DFT results

DFT (PBEsol) predicts that a two-dimensional structure of Bi$_2$InSbTe$_6$ has a hole effective mass (harmonic mean over directions) of 0.467 m0.
MACE-MPA-0 (machine-learned potential) gives Cd$_5$MnSe$_2$Te$_4$ (Cm) a bulk modulus K of 37 GPa.